PBEsol+DMFT predicts that HfTiGa4Al6 (I-42m) has a calculated band gap of 0.00 eV. r2SCAN gives Co12Ni3Pd (No. 187) (remark: doubtful: it includes the strain energy of another functional's geometry) an energy of mixing from Co3Ni and Co3Pd in the P-6m2 structure of 1.204 meV/atom. r2SCAN gives MgRhCoSi (No. 216) an energy of formation of -0.49 eV per atom. HSE06 predicts that Ta2Ti5WMo4 (No. 139) has a calculated band gap of 0.00 eV. PBEsol gives a neutral H interstitial in W2S3Se (No. 156) (24-atom supercell) (remark: doubtful) a net spin moment of the cell of 0.000 μB and a largest spin moment on one atom of 0.000 μB. LDA predicts that Cd at the Ti position in 211 MAX phase Ti2AlC (1 out of 16) has a density of states within about 0.4 eV of the Fermi level of 0.483 states/eV per atom. r²SCAN+rVV10 predicts that PtNi2Ag3O6 (010) (No. 12) (13.5 Å slab) has a work function of 5.28 eV. rev-vdW-DF2 gives neutral Ca on the Y site in CaYPd6 (No. 187) (48-atom supercell) a density of states within about 0.4 eV of the Fermi level of 0.775 states/eV per atom. HSE06 gives SrCa2Ga (No. 123) a calculated band gap of 0.00 eV. BEEF-vdW gives Au at the Pd position in Hf2FePdCu2Al2 (No. 25) (1 out of 4) a density of states within about 0.4 eV of the Fermi level of 0.493 states/eV per atom, a net spin moment of the cell of 0.000 μB and a largest spin moment on one atom of 1.547 μB. r2SCAN predicts that Br at the S position (site 1 of 3) in a sheet of Hf2Pt2S3Se5 (1 out of 9) has a lattice constant a of 7.381 Å, a lattice constant b of 12.29 Å, a height between the outermost atoms of 3.218 Å, a mean distance from the doped site to its 3 nearest neighbours of 2.744 Å and a change in area per atom of 0.726 %. mBEEF predicts that La4Zn3Si5 (No. 187) has a density of states within about 0.4 eV of the Fermi level of 0.435 states/eV per atom.